DFT results

LAK + Boltzmann transport with a constant mean free path run on fcc elemental lead, crystal structure from r2SCAN (remark: not checked against measurements) finished: three-axis-averaged transverse orbital Δρ/ρ(0) at Bℓ = 100 T nm (ℓ the mean free path) = 0.28 %, three-axis-averaged transverse orbital Δρ/ρ(0) at Bℓ = 1000 T nm (ℓ the mean free path) = 16 %, longitudinal orbital magnetoresistance Δρ/ρ at Bℓ = 100 T nm, averaged over three axes = 0.17 %, longitudinal orbital magnetoresistance Δρ/ρ at Bℓ = 1000 T nm, averaged over three axes = 11 %
LAK + Boltzmann transport with a constant mean free path run on La5Pb3P (P63/mcm), crystal structure from r2SCAN (remark: not checked against measurements; its Fermi surface is small, so slight doping could change this greatly) finished: three-axis-averaged transverse orbital Δρ/ρ(0) at Bℓ = 100 T nm (ℓ the mean free path) = 8.1 %, three-axis-averaged transverse orbital Δρ/ρ(0) at Bℓ = 1000 T nm (ℓ the mean free path) = 230 %, longitudinal orbital magnetoresistance Δρ/ρ at Bℓ = 100 T nm, averaged over three axes = 2.6 %, longitudinal orbital magnetoresistance Δρ/ρ at Bℓ = 1000 T nm, averaged over three axes = 22 %
HSE06 + Boltzmann transport with a constant mean free path run on LiGa (Fd-3m), crystal structure from r2SCAN (remark: not checked against measurements) finished: three-axis-averaged transverse orbital Δρ/ρ(0) at Bℓ = 100 T nm (ℓ the mean free path) = 6.7 %, three-axis-averaged transverse orbital Δρ/ρ(0) at Bℓ = 1000 T nm (ℓ the mean free path) = 200 %, longitudinal orbital magnetoresistance Δρ/ρ at Bℓ = 100 T nm, averaged over three axes = 4.1 %, longitudinal orbital magnetoresistance Δρ/ρ at Bℓ = 1000 T nm, averaged over three axes = 76 %
r²SCAN + SOC + Boltzmann transport with a constant mean free path run on LuNi2Al3 (P6/mmm), crystal structure from r2SCAN (remark: not checked against measurements) finished: three-axis-averaged transverse orbital Δρ/ρ(0) at Bℓ = 100 T nm (ℓ the mean free path) = 5.1 %, three-axis-averaged transverse orbital Δρ/ρ(0) at Bℓ = 1000 T nm (ℓ the mean free path) = 94 %, longitudinal orbital magnetoresistance Δρ/ρ at Bℓ = 100 T nm, averaged over three axes = 2.2 %, longitudinal orbital magnetoresistance Δρ/ρ at Bℓ = 1000 T nm, averaged over three axes = 29 %
r²SCAN + SOC + Boltzmann transport with a constant mean free path run on LuIr3B2 (P6/mmm), crystal structure from r2SCAN (remark: not checked against measurements) finished: three-axis-averaged transverse orbital Δρ/ρ(0) at Bℓ = 100 T nm (ℓ the mean free path) = 1.9 %, three-axis-averaged transverse orbital Δρ/ρ(0) at Bℓ = 1000 T nm (ℓ the mean free path) = 48 %, longitudinal orbital magnetoresistance Δρ/ρ at Bℓ = 100 T nm, averaged over three axes = 0.77 %, longitudinal orbital magnetoresistance Δρ/ρ at Bℓ = 1000 T nm, averaged over three axes = 13 %
LAK + Boltzmann transport with a constant mean free path run on ReGe2 (C2/m), relaxed using the r2SCAN functional, b the shortest axis and a the longest (remark: not checked against measurements) finished: three-axis-averaged transverse orbital Δρ/ρ(0) at Bℓ = 100 T nm (ℓ the mean free path) = 2.4 %, three-axis-averaged transverse orbital Δρ/ρ(0) at Bℓ = 1000 T nm (ℓ the mean free path) = 66 %, longitudinal orbital magnetoresistance Δρ/ρ at Bℓ = 100 T nm, averaged over three axes = 0.84 %, longitudinal orbital magnetoresistance Δρ/ρ at Bℓ = 1000 T nm, averaged over three axes = 15 %
r²SCAN + SOC + Boltzmann transport with a constant mean free path run on Hg3NbF6 (P-31m), crystal structure from r2SCAN (remark: not checked against measurements; without dispersion, so weakly bound layers or chains may lie too far apart) finished: three-axis-averaged transverse orbital Δρ/ρ(0) at Bℓ = 100 T nm (ℓ the mean free path) = 0.79 %, three-axis-averaged transverse orbital Δρ/ρ(0) at Bℓ = 1000 T nm (ℓ the mean free path) = 25 %, longitudinal orbital magnetoresistance Δρ/ρ at Bℓ = 100 T nm, averaged over three axes = 0.11 %, longitudinal orbital magnetoresistance Δρ/ρ at Bℓ = 1000 T nm, averaged over three axes = 3.6 %
LAK + Boltzmann transport with a constant mean free path run on LaHg3 (P63/mmc), crystal structure from r2SCAN (remark: not checked against measurements) finished: three-axis-averaged transverse orbital Δρ/ρ(0) at Bℓ = 100 T nm (ℓ the mean free path) = 3.5 %, three-axis-averaged transverse orbital Δρ/ρ(0) at Bℓ = 1000 T nm (ℓ the mean free path) = 80 %, longitudinal orbital magnetoresistance Δρ/ρ at Bℓ = 100 T nm, averaged over three axes = 1.9 %, longitudinal orbital magnetoresistance Δρ/ρ at Bℓ = 1000 T nm, averaged over three axes = 29 %